Simulation summary

GGA-PBEsol predicts that K2Ni3O7 in P-1 has a formation energy from the elements of -1.05 eV per atom.

revTPSS gives tetragonal ScZrN2 (scandium zirconium nitride) in I41/amd, No. 141 a volume per atom of 11.7 Å³/atom.

r²SCAN predicts that hexagonal AcGe2 (actinium germanide) in P6/mmm, No. 191 has a crystal density of 7.81 g/cm3, a formation energy ΔEcp relative to the most competing phases of 45 meV/atom, a cohesive energy (E_coh) of 4.42 eV per atom and a D(EF) of 0.57 per eV per atom.

HSE gives orthorhombic ZnBeTe2 (zinc beryllium telluride) in Pna21, No. 33 a theoretical energy band gap of 2.74 eV.

r²SCAN gives the point defect V_O⁰ in monoclinic AgSbSiO5 in C2/c, No. 15 a net magnetic moment of the vacancy supercell relative to the pristine supercell of 0.00 μB.

HSEsol predicts that orthorhombic Mg3Mo2O9 (magnesium molybdenum oxide) in Pnma, No. 62 has a theoretical smallest direct gap of 5.29 eV, a theoretical band-gap energy (incl. SOC) of 5.26 eV, a crystal density of 3.49 g/cm3 and a formation energy ΔEcp relative to the most competing phases of 24 meV/atom.

r²SCAN gives Fe9Al2B9 in Cmcm a formation energy from the elements of -0.28 eV per atom.

r²SCAN predicts that hexagonal Ni3AsTe2 in P63/mmc, No. 194 has a formation energy from the elements of -0.18 eV per atom.

r²SCAN predicts that the (100) surface of PtGeTe in P213 has a surface energy per unit area of 0.83 J/m^2.

r²SCAN predicts that monoclinic Zr5N2 (zirconium nitride) in C2/c, No. 15 has a formation energy from the elements of -1.17 eV per atom.

r²SCAN gives the point defect H_i in orthorhombic PmAlO3 (promethium aluminum oxide) in Pnma, No. 62 (remark: 4f moments left out) an Eb of one added H atom of -3.63 eV, a volume change on inserting one H atom of 3.9 Å3 and a change in total magnetic moment of the cell on adding one H atom of 1 μB.

r²SCAN predicts that the (0001) surface of BiCoTeO6 in P-31c (no spin) (remark: may be polar) has a surface energy per unit area of 1.95 J/m^2.